DFT results

crystal & space group & theory & remark & DOS within ~0.4 eV of E$_{F}$ [states/eV per atom] & G$_{Hill}$ [GPa] & Young's modulus E in the Hill approximation [GPa] & alloy formation enthalpy from the I4/mmm parent compounds YbNi$_{2}$P$_{2}$ and YbNi$_{2}$As$_{2}$ [meV/atom] & ν$_{VRH}$ & longitudinal wave velocity of the polycrystalline aggregate [km/s] \\
\hline
AsNi$_{2}$PYb & No. 42 & PBEsol & doubtful: it relaxed to a cell whose proportions differ from the given one's by over 8% & 1.985 & 64.64 & 166.3 & 8.312 & 0.286 & 4.865 \\